Computed values

HSE06-D3(BJ)//r²SCAN+rVV10 predicts that the etch step (*N)(*O)2Si(NH2) + HCl(g) → (*N)(*O)SiCl(NH2) + *OH (HCl breaking the Si-O back bond) on amorphous Si2N2O surface with 1.7 NH2/nm², 3.4 OH/nm² and 3.4 NH/nm² (at the Si that starts bonded to O at 1.63, O at 1.64, N at 1.71 and N at 1.72 Å, whose 1.63 Å bond breaks, 1.18 nm² cell) (remark: not checked against measurements; a proton is already shared or passed in the adsorbed state; one patch of a glass that a learned potential made; one site of one small amorphous model; the surface is metastable, as it has a lower form) has an adsorption energy before reaction (negative if bound) of -0.84 eV.
RPBE//rev-vdW-DF2 predicts that the reaction Al(dmap)Cl2* → Al(dmap)Cl* + Cl* on Al-terminated Ni2Al3(10-11) (dmap: 1-dimethylamino-2-propoxide) has an activation barrier from the adsorbed reactant of 0.08 eV and an energy of the transition state relative to the gas-phase reactant of -0.64 eV.
RPBE//rev-vdW-DF2 predicts that Rh(acac)3* → Rh(acac)2* + acac* on acac-modified Rh(111) (acac coverage 1.3 nm⁻²) (1.57 nm² cell, acac: acetylacetonate) (remark: any barrier to entering the layer is left out; DFT didn't follow the whole path; further bonds break past the saddle) has an energy of the transition state relative to the gas-phase reactant of 4.16 eV.
DD-r²SCAN predicts that interstitial Mo in α-Al2O3 (R-3c) (net spin 1 μB at charge -1 and 0 μB at charge -2) (remark: one charge is never the lowest (negative U)) has a transition level above valence band (-1/-2) of 7.95 eV and a transition level below conduction band (-1/-2) of 2.20 eV.
DFT-r2SCAN predicts that an In atom (neighbours O at 2.05, 2.11, 2.17, 2.17 and 2.24 Å; nearest metal Ga at 3.13 Å) in amorphous In-Ga oxide (In:Ga = 1:2) (defect-free, quenched sample 6) (remark: not checked against measurements; a learned potential made the glass) has an initial-state In 1s binding-energy shift (relative to its element's mean in the defect-free film) of 0.24 eV.
r²SCAN+rVV10 gives zinc blende ZnO with Li on 8.33% of the cation sites and B on 8.33% of the cation sites (stress-free, one quasi-random Zn40Li4B4O48 cell) a mean Bader charge of Zn of 1.28 e, a mean Bader charge of B of 2.42 e, a mean Bader charge of Li of 0.89 e and a mean Bader charge of O of -1.34 e.
DFT-r2SCAN predicts that a Ga atom (bonded to 5 O; to 4 O without the defect; 2.49 Å from the defect) at interstitial H (charge -1; as a hydroxyl; nearest metals Ga at 2.5 Å, Ga at 2.5 Å, Ga at 2.6 Å, Ga at 3.0 Å and Ga at 3.1 Å) in amorphous Ga-Zn oxide (Ga:Zn = 2:1) (remark: not checked against measurements; a learned potential made the glass; metals trap two of the electrons; includes a lasting rearrangement of the glass; without the cell's charged background, about 0.2 eV higher per unit of positive charge; with the core hole its sign may differ) has an initial-state Ga 1s binding-energy shift (relative to its element's mean in the defect-free film) of -0.24 eV and an initial-state Ga 1s binding-energy shift (relative to the same atom without the defect) of -0.39 eV.
optB88-vdW//rev-vdW-DF2 gives AlH3(N(CH3)3) adsorbed on Mo(110) precovered with 2.3 (Cp) per nm² (1.75 nm² cell) (remark: the same calculation in rev-vdW-DF2 missed its lab check on clean surfaces; it may split as it lands) an adsorption energy (negative if bound) of -3.20 eV.
HSE06 ΔSCF on r²SCAN+rVV10 geometries predicts that a C atom (in C5H5Mn; bonded to H, 2 C and Mn; one of 5 alike) of the adsorbed product of the step Si-H* + MnCp2 → Si-Mn(C5H5)* + CpH on H/Si(100)-(2×1) (1 ML, one H per dimer atom) (coverage 0.85 per nm²) (remark: its lab check passed, but had no case like this; the product may have lower forms) has a core-level C 1s binding energy (from the vacuum level of the adsorbate-free surface, calibrated to one measured line) of 289.74 eV.
RPBE//rev-vdW-DF2 gives HI adsorbed on Cl-precovered Ru(0001) with 6.9 Cl atoms per nm² (1.02 nm² cell) (remark: the same calculation in rev-vdW-DF2 missed its lab check on clean surfaces) an adsorption energy (negative if bound) of 0.61 eV.
DFT-r2SCAN predicts that O_P at the P core of the 30° Shockley partial dislocation in gallium phosphide (GaP) (F-43m) (Burgers vector 1/6⟨112⟩, line along ⟨110⟩, glide plane (111), core structure: glide set, with its core atoms paired along the line, one defect per 15.4 Å of line) (remark: not checked against measurements) has a transition level above the bulk valence band (+1/0, in the bulk) of 1.05 eV and a transition level above the bulk valence band (0/-1, in the bulk) of 1.20 eV.
DD-PBE0 on HSE06 geometries predicts that Sc on Al's site next to interstitial N in wurtzite AlN (P63mc) (charge 0, spin 1/2, about Cs symmetry, nucleus: Al with 4 N at 1.81 to 1.87 Å, 1.81 Å from the atom with the most spin, mean of 2 alike) (remark: the isotropic part lacks core polarization) has an isotropic ²⁷Al hyperfine coupling a of 41.2 MHz and an axial ²⁷Al hyperfine coupling b (A∥ = a + 2b) of 6.21 MHz.